First-principles data

SrAg2S2(10-11) slab (P-3m1), Ag-terminated, with S beneath | r²SCAN | energy of filled surface states above the top of the valence band 0.14 eV | direction-averaged surface stress (tensile positive) 0.3 N/m
Bi(HSeO3)(SeO3) (Cc), O self-interstitial (O(i)) | r²SCAN+rVV10 with HSE06 band edges (remark: further charges may be stable) | transition level ε(0/-2) measured from the VBM 2.32 eV | transition level ε(0/-2) measured down from the CBM 2.56 eV
orthorhombic MgSiN2 (Pna21), Al on Mg's site, in the growth that favours it most | r²SCAN with HSE06 band edges | defect formation energy at mid-gap 0.11 eV
CuNb3O8 (P21/c), Nb vacancy defect (v(Nb)), Wyckoff 4e, x = 0.25, y = 0.75, z = 0.42 | r²SCAN with HSE06 band edges (remark: further charges may be stable) | 300 K emission peak width (FWHM) for capture of a VBM hole by the -5 charge state 0.27 eV
Tb3ONSe2 (C2/m), Se vacancy defect (v(Se)), crystallographic site 4i, (x, y, z) = (0.37, 0, 0.53) | r²SCAN with HSE06 band edges (remark: further charges may be stable) | 300 K emission peak width (FWHM) for capture of a VBM hole by the +1 charge state 0.44 eV
Ni3Fe4(PO4)6(01-1) slab (P-1), terminated by O (out of NiO2), with NiO (out of NiO2) and PO2 beneath, from the bulk band edges | HSE | ionisation energy 8.7 eV
C12H8Hg2I4N6(111) slab (P-1), terminated by I (out of C2N2I), with I, Hg, 2 H, H, C2N2 (out of C2N2I) and CN beneath | r²SCAN+rVV10 | direction-averaged surface stress (tensile positive) 0.1 N/m
As2Se3 (arsenic triselenide) (Pnma), (101) facet, Se-terminated, with Se beneath | r²SCAN+rVV10 | energy of filled surface states above the top of the valence band 0.14 eV | direction-averaged surface stress (tensile positive) 0.3 N/m
SiSeS (Cmmm), interstitial H | DD-RSH-CAM | transition level ε(+1/-1) measured from the VBM 2.25 eV | transition level ε(+1/-1) measured down from the CBM 1.55 eV
tetradymite-type Bi2Te2Se (R-3m), Te vacancy, in the growth that favours it most | r²SCAN+rVV10 with HSE06 band edges (remark: further charges may be stable) | defect formation energy at mid-gap 0.94 eV
NbBe12 (I4/mmm), (110) surface, ending in 2 Be over 2 Be and 2 Be | r²SCAN | work function Φ 5.1 eV
ordered Sn0.75Ge0.25O2 (Immm), H in an interstitial position (H(i)) | r²SCAN with HSE06 band edges | transition level ε(+1/0) measured from the VBM 2.85 eV | transition level ε(+1/0) measured down from the CBM 0.02 eV
corundum-type Mg4Ta2O9, Cl on the O site (Cl(O)), 12g site at (0.03, 0.35, 0.92) | r²SCAN with HSE06 band edges | transition level ε(+1/0) measured from the VBM 4.95 eV | transition level ε(+1/0) measured down from the CBM 1.01 eV | transition level ε(0/-1) measured from the VBM 5.34 eV | transition level ε(0/-1) measured down from the CBM 0.61 eV
ZrSiO4 (zirconium silicate) (I41/amd), La on the Zr site next to N on the O site (La(Zr)–N(O)) | HSE (remark: La_Zr–N_O(+4) may not be converged; La_Zr–N_O(+3) may not be converged; the host may rearrange around La_Zr–N_O(+3); the host may rearrange around La_Zr–N_O(+4)) | transition level ε(+4/+3) measured from the VBM 0.82 eV | transition level ε(+4/+3) measured down from the CBM 5.63 eV
zinc-blende indium phosphide, O on the P site next to P on the In site (O(P)–P(In)) | HSE (remark: shallow levels aren't counted) | maximum stable defect charge q 3 e | lower limit of the stable charge-state range 1 e
La5Si2Bi2(100) slab (Cmce), Bi-terminated, with 2 La beneath | r²SCAN+rVV10 | perpendicular relaxation of the outermost bismuth atoms away from the slab's central plane -0.05 Å
Mg3V2O8 (magnesium orthovanadate) (R-3m), Cl on the O site (Cl(O)), Wyck. 18h, x/a = 0.15, y/b = 0.85, z/c = 0.58 | r²SCAN with HSE06 band edges | ZPL for capture of a valence-band hole (initial charge state 0) 2.87 eV | relaxation energy for hole capture in charge state 0 1.03 eV | avg. phonon energy (h⁺ capture at q = 0) 73 meV | Huang–Rhys factor (lower bound) for hole capture in the 0 charge state 14.2 | classical activation energy for non-radiative capture of a hole by the defect with charge 0 0.83 eV | PL band maximum ħω_max for radiative capture of a VBM hole in charge state 0 1.84 eV
Zr3SiO8 (I-42m), excess electron self-trapped as a small polaron | r²SCAN | self-trapping energy E_ST 0.57 eV | energy level below the conduction band minimum 1.38 eV | energy cost of the lattice distortion 0.81 eV | hopping activation energy E_a 0.23 eV
TiVO4(010) slab (P21/c), terminated by 2 O, with TiV beneath | r²SCAN+U | magnetic moment within the atomic spheres of the uppermost V atoms 0.70 μB
GaSe (gallium selenide) (C2/m), N on the Se site (N(Se)), most favourable growth environment for this defect, position 4i, (x, y, z) = (0.34, 0, 0.32) | r²SCAN+rVV10 with HSE06 band edges | defect formation energy at mid-gap 1.70 eV
AgCuAl2Se4 (I-42m), N on the Se site (N(Se)) | r²SCAN with HSE06 band edges (remark: further charges may be stable) | ZPL energy for electron capture by the 0 charge state 1.25 eV | reorganization energy for electron capture by the q = 0 defect 0.15 eV | mean phonon energy of the q → q − 1 electron-capture transition with q = 0 53 meV | lower limit on the Huang–Rhys factor for electron capture by a center of charge 0 2.8 | classical CC-diagram barrier to nonradiative electron trapping by a defect of charge 0 2.00 eV | PL band maximum ħω_max for radiative capture of a CBM electron in charge state 0 1.10 eV
4H-silicon carbide, Si on the C site next to a C self-interstitial (Si(C)–C(i)) | HSE | pairing energy ((Si(C)–C(i))^{0} from Si(C)^{0} + C(i)^{0}, > 0 is attractive) 1.31 eV
BiSnSbO6 (P312), Ho on the Bi site (Ho(Bi)), in the growth environment that most promotes this defect | r²SCAN with HSE06 band edges | E_f(q = 0, E_F = E_VBM) 0.14 eV
TiSe3 (titanium triselenide) (P21/m), (100) facet, Se-terminated, with Se and Ti beneath, from the bulk band edges | r²SCAN+rVV10 | ionisation energy 4.8 eV
Eu3Ag2 (P4/mbm), (110) surface, ending in half a plane of Eu over Eu | r²SCAN | direction-averaged surface stress (tensile positive) 0.4 N/m
NdNi2Al3 (P6/mmm), neutral Al vacancy defect (v(Al)), under aluminum-rich conditions | r²SCAN | defect formation energy 2.5 eV
chalcopyrite magnesium silicon arsenide, Si self-interstitial (Si(i)) | r²SCAN with HSE06 band edges (remark: further charges may be stable) | ZPL energy for electron capture by the +2 charge state 1.16 eV | reorganization energy for electron capture by the q = +2 defect 0.56 eV | mean phonon energy of the q → q − 1 electron-capture transition with q = +2 14 meV | lower limit on the Huang–Rhys factor for electron capture by a center of charge +2 41.6 | classical CC-diagram barrier to nonradiative electron trapping by a defect of charge +2 0.16 eV | PL band maximum ħω_max for radiative capture of a CBM electron in charge state +2 0.60 eV
Rh2ZnGe(111) slab (Fm-3m), terminated by half a layer of Zn, with Rh beneath | r²SCAN | perpendicular relaxation of the outermost zinc atoms away from the slab's central plane -0.10 Å
C15H10AgN5O4 (P21), (001) surface, ending in H (out of CH) over H, C, C (out of CH) and H, from the bulk band edges | r²SCAN+rVV10 | ionisation energy 5.1 eV
beta-gallium oxide, Zn on the Ga site next to Li in an interstitial position (Zn(Ga)–Li(i)) | HSE | transition level ε(+2/+1) measured from the VBM 0.38 eV | transition level ε(+2/+1) measured down from the CBM 3.80 eV | transition level ε(+1/0) measured from the VBM 0.52 eV | transition level ε(+1/0) measured down from the CBM 3.67 eV
Ni2P2O7 (C2/m), (11-1) surface, ending in half a plane of O over half a plane of O and P, from the bulk band edges | HSE | EA 5.1 eV
MgCu4Sn(100) slab (F-43m), Mg-terminated, with 2 Cu beneath | r²SCAN | work function Φ 3.5 eV